Computed values

1. Bi1 F1 Te1 [P6₃mc]: PET-MAD-S 1.6+D3(BJ) (machine-learned potential) VRH shear modulus G 10.23 GPa, E_Hill 27.66 GPa, elastic tensor component C11 78.58 GPa, elastic tensor component C12 31.46 GPa, elastic tensor component C13 16.83 GPa, elastic tensor component C33 30.78 GPa
2. C1 Ge1 O4 [Cc]: RPBE (remark: doubtful) directional harmonic mean hole mass ⟨1/mh*⟩⁻¹ 6.258 m0
3. Nb1 S1 Se1, two-dimensional (2D) nanosheet, uniaxial strain εyy = -1.5%, y in-plane and ⊥ shortest lattice vector: r²SCAN computed energy gap 0.00 eV
4. h-BN [P63/mmc], +1.2% biaxial strain in the (0001) plane: non-SCC DFTB+LJ (tight binding) me* 0.60 m0
5. chalcopyrite MgSiN₂, ε_[001] = -0.8%, uniaxial: r²SCAN strain-induced change in total energy 0.187 meV per atom, applied uniaxial stress (σ > 0 for tension) -0.701 GPa
6. Au1 Cu3 Sn4 [C2/m]: revPBE density of states within about 0.2 eV of the Fermi energy 0.316 states/eV per atom
7. GaAlBN3 [P3m1], at 2.5 GPa: HSE computed Eg^dir 4.811 eV
8. Al1 Bi2 Tl1 [P4/mmm]: GGA-PBEsol ΔHf 0.17 eV per atom